Computed values

r²SCAN on r²SCAN+rVV10 geometries gives an O atom (in C5H7O2; bonded to C, and to Si of the surface; one of 2 alike) of reacted acetylacetone (enol) (split into C5H7O2 (on Si) and H (on Si)) on bare Si(111), with adatoms and rest atoms (2×2) (coverage 0.65 per nm²) (remark: the real surface's full reconstruction is left out; other products may be lower) a Bader effective charge of oxygen in the ground state of -1.36 e and a range (max − min) of O 1s shifts over like atoms in the initial-state approximation of 0.07 eV. r²SCAN on r²SCAN+rVV10 geometries predicts that an O atom (in C12H10Co2O6; bonded to C, and to Zr of the surface; O-C 1.15 Å, O-surface Zr 2.55 Å) of reacted dicobalt hexacarbonyl tert-butylacetylene (rearranged) on pristine (-111) facet of m-ZrO2 (areal coverage of 0.75 per square nanometer) (remark: other products may be lower) has a Bader effective charge of oxygen in the ground state of -1.21 e. DFT (r2SCAN) gives interstitial hydrogen next to a hafnium atom occupying an yttrium lattice site (H_i–Hf_Y) in cubic yttrium oxide [No. 206] (charge 0, on the Y site with 6 O at 2.28 Å, atom: O with 1 Hf at 2.14 Å and 3 Y at 2.28 to 2.37 Å, 2.1 Å from the defect) a ground-state partial charge on oxygen from Bader analysis of -1.44 e and an O Bader charge variation ΔQ with respect to the perfect lattice of 0.03 e. r²SCAN on r²SCAN+rVV10 geometries gives an O atom (in CH2O; bonded to C, and to 3 Co of the surface) of the adsorbed product of the step OMe* → H2C=O* + H* (earlier: OMe is adsorbed alone) on clean Co(0001) surface (areal coverage of 1.19 per square nanometer) (remark: the product may have lower forms) a Bader effective charge of oxygen in the ground state of -1.12 e, a Bader charge on core-ionised O, counting the hole's positive charge of -0.75 e and a Bader electrons gained by the adsorbate upon core-hole creation (overestimates the charge transfer) of 0.77.